Simulation summary

With r²SCAN, we obtain for InNiPtHf in No. 216 a volume per atom of 17 Å^3/atom. Calculations on a neutral vacancy on the Sr sublattice (site 2 of 4) in Bi4Sr10O3 in No. 139 (34-atom cell, from the pure elements) with HSE06 (remark: doubtful: it includes the strain energy of another functional's geometry) yield a defect formation energy of -1.1 eV. With r2SCAN+SOC, we obtain for neutral Ru on the Ta site in Ru3Ta2La in No. 123 (24-atom cell) a density of states within about 0.4 eV of the Fermi energy of 0.680 states/eV per atom. Calculations on the (100) surface of BaAu2Ga2 in I4/mmm (9.1 Å film) with PBEsol yield an E_vac − EF of 3.6 eV. With MACE-MPA-0 (machine-learned potential), we obtain for Rh substituting for Pt (site 3 of 3) in Pt3Al in P4/mbm (1 in 24) a ΔE_sub of 0.2 eV. With PBEsol, we obtain for SnHfCd2O6 in No. 14 an average electron effective mass of 0.25 m₀. Calculations on a (010) film of Al5P3As2 (about 8 Å thick ({110} on the underlying cubic axes), with N for the outermost As) with HSE06 yield a valence band maximum below the vacuum level of 5.7 eV. With BEEF-vdW, we obtain for a thin film exposing the (110) face of Ag5La4Sr (about 8 Å thick) an E_vac − EF of 3.1 eV. Calculations on a substitutional Sn impurity at the Bi site in BiIrS in No. 29 (1 in 8) with r2SCAN+SOC (remark: doubtful: it includes the strain energy of another functional's geometry) yield a ΔE_sub of -0.2 eV. With AM05, we obtain for Cd substituting for Bi (site 2 of 2) in Bi2O2ClBr in P4mm (1 in 8) (remark: doubtful: it includes the strain energy of another functional's geometry) a ΔE_sub of 2.1 eV. With r2SCAN+D3(BJ), we obtain for a neutral vacancy on the Ag sublattice (next to 8 Ag, 4 Mg and 2 Y) in Ag5Y2Mg in No. 139 (32-atom cell) a density of states within about 0.4 eV of the Fermi energy of 0.514 states/eV per atom. With r²SCAN, we obtain for a neutral vacancy on the S sublattice (2-fold site) in In5As3S3 in No. 6 (33-atom cell, from the pure elements) a defect formation energy of 1.3 eV. Calculations on CuCo4WNb2 in No. 47 with r²SCAN yield a density of states within about 0.4 eV of the Fermi energy of 0.821 states/eV per atom. Calculations on a substitutional N impurity at the O site (site 1 of 2) in Ir3Ba2O9 in No. 197 (1 in 18) with r²SCAN yield a density of states within about 0.4 eV of the Fermi energy of 0.521 states/eV per atom. With PBEsol, we obtain for a substitutional As impurity at the N site (next to 5 Ti and 1 Zr) in Nb2Ti2ZrN5 in No. 107 (1 in 25) a ΔE_sub of 4.3 eV. Calculations on a substitutional In impurity at the Ti site in L12 Ir3Ti in No. 221 (1 in 8) with PBEsol yield a ΔE_sub of 3.3 eV.